{"formula": "Ga3Co3Ge", "sg": "R-3m", "case": "neutral antisite germanium on the cobalt sublattice, 28-atom cell", "xc": "PBEsol", "density of states within about 0.4 eV of the Fermi level [states/eV per atom]": 0.587, "spin polarisation near the Fermi level [%]": -3.63, "net spin moment of the cell [μB]": 1.949, "largest spin moment on one atom [μB]": 0.272}
{"formula": "Pd8AuZn2", "sg": "Immm", "case": "Cd substituting for Zn, 1 in 6", "xc": "PBEsol", "lattice constant a [Å]": 4.080, "lattice constant b [Å]": 6.849, "lattice constant c [Å]": 11.91, "mean distance from the doped site to its 10 nearest neighbours [Å]": 2.699, "change in volume per atom [%]": 1.294}
{"formula": "AlPt6Mg5", "sg": "Immm", "xc": "rMS-RPBEl", "density of states within about 0.4 eV of the Fermi level [states/eV per atom]": 0.223}
{"formula": "Ge2Si", "sg": "C2221", "case": "bismuth on the germanium site (site 2 of 3), 1 in 32", "xc": "optB88-vdW", "calculated widest gap near the Fermi level [eV]": 0.583, "calculated gap between filled and empty levels [eV]": 0.000}
{"formula": "MoTiV2S8", "sg": "Pmm2", "xc": "rVV10", "formation energy [eV per atom]": -1.03}
{"formula": "AlMg2NaSe2S2", "sg": "Fmm2", "xc": "LDA", "remark": "doubtful: it includes the strain energy of another functional's geometry", "formation energy [eV per atom]": -1.24}
{"formula": "ZnCd3MgTe5", "sg": "R3m", "xc": "PET-OMat-S+D3(BJ) (machine-learned potential)", "volume [Å³ per atom]": 33.0}
{"formula": "Au3Pt", "sg": "C2/m", "case": "neutral gold-site vacancy (site 2 of 3), 32-atom cell", "xc": "r²SCAN", "density of states within about 0.4 eV of the Fermi level [states/eV per atom]": 0.317}